Computed values

Task: estimate the HSE result for CsKSeS (space group P3m1).
Answer: theoretical lowest direct bandgap 2.368 eV

Task: estimate the PBEsol0 result for CuAgZnSiSTe3 (space group P1) (+1.6% biaxial strain in the (001) plane).
Answer: theoretical lowest direct bandgap 1.623 eV

Task: estimate the DSH result for CsH2SI (space group Pmma, orthorhombic) (in the unit cell of RbH2SI).
Answer: theoretical lowest direct bandgap 6.804 eV

Task: estimate the DD-r2SCANH+SOC result for Al2GaSb3 (space group C2221, orthorhombic).
Answer: theoretical lowest direct bandgap 1.369 eV

Q: What does HSE give for ordered Cs0.5Rb0.5LaO2 (space group P-6m2, hexagonal) (biaxially strained by +1.5% in the (0001) plane)?
A: The theoretical lowest direct bandgap is 4.526 eV.

Q: What does HSE give for In5ScN6 (space group P3m1, trigonal)?
A: The theoretical lowest direct bandgap is 1.217 eV and the mh* (harmonic average over directions) is 0.398 m0.

Task: estimate the HSE result for ordered AlP0.25As0.5Sb0.25 (space group P-4m2, tetragonal).
Answer: theoretical lowest direct bandgap 1.673 eV

Q: What does DD-RSH-CAM give for Sn2CaS3 (space group P-3m1, trigonal) (in the unit cell of CaSn2Se3)?
A: The theoretical lowest direct bandgap is 1.162 eV.

Task: estimate the DSH result for CdSr2O3 (space group Imm2, orthorhombic) (biaxially strained by +0.8% in the (001) plane).
Answer: theoretical lowest direct bandgap 4.306 eV

Task: estimate the evGW0@r2SCAN result for SnSr3O4 (space group Amm2, orthorhombic).
Answer: theoretical lowest direct bandgap 3.511 eV

Task: estimate the vdW-DF3-opt1 result for ordered Mg0.2Zn0.8S0.6Te0.4 (space group Imm2, orthorhombic) (uniaxial strain ε = +1% along [100]).
Answer: theoretical lowest direct bandgap 1.053 eV

Q: What does TM give for cadmium cyanamide (space group I-4m2, tetragonal)?
A: The theoretical lowest direct bandgap is 2.928 eV.

Q: What does GGA-PBEsol give for ordered Ba0.25Sr0.5Ca0.25Te (space group P2/m, monoclinic) (ε_biax = +1% in the (100) plane, all other strains zero)?
A: The theoretical lowest direct bandgap is 1.493 eV.

Task: estimate the GW (G0W0 from HSE06) result for lithium hexafluorozirconate (space group P-31m, trigonal).
Answer: theoretical lowest direct bandgap 11.92 eV

Task: estimate the DD-r2SCANH result for Ti3Si4C7 (space group R3m) (-1% biaxial strain in the (10-10) plane).
Answer: theoretical lowest direct bandgap 1.898 eV

Task: estimate the HSEsol+SOC result for ordered Mg0.125Cd0.875S0.125Se0.875 (space group P3m1, trigonal).
Answer: theoretical lowest direct bandgap 1.409 eV

Experimentally, AlAs (zincblende, F-43m) has a smallest direct gap of 2.95 eV (300 K).
Q: What does GGA-PBEsol give for aluminum arsenide (space group P42/mnm, tetragonal)?
A: The theoretical lowest direct bandgap is 1.521 eV.

Task: estimate the DSH result for ZnNaCsS2 (space group C2/c, monoclinic).
Answer: theoretical lowest direct bandgap 4.599 eV

Experiment gives InSe (R3m) a smallest direct gap of 1.35 eV (rhombohedral).
Q: What does HSE06+D3 give for gamma-indium monoselenide?
A: The theoretical lowest direct bandgap is 1.222 eV.

As measured, WS2 (R3m) has a smallest direct gap of 2.06 eV (3R, 77 K, A exciton transition energy, exciton binding not added).
Task: estimate the DD-r2SCANH result for 3R-tungsten disulphide.
Answer: theoretical lowest direct bandgap 2.362 eV

Task: estimate the HSE06+D3 result for ordered BBr0.5I2.5 (space group Pm, monoclinic) (at p = 6 GPa).
Answer: theoretical lowest direct bandgap 2.837 eV

Task: estimate the B1WC result for SnLiNO (space group R3m, rhombohedral) (in the unit cell of LiGeNO).
Answer: theoretical lowest direct bandgap 2.787 eV

Task: estimate the B1WC result for CdCa2SO6 (space group R-3, rhombohedral).
Answer: theoretical lowest direct bandgap 4.050 eV

Q: What does r2SCAN+D4 give for ordered CaSe0.2S0.6Te0.2 (space group Cm, monoclinic)?
A: The theoretical lowest direct bandgap is 2.853 eV.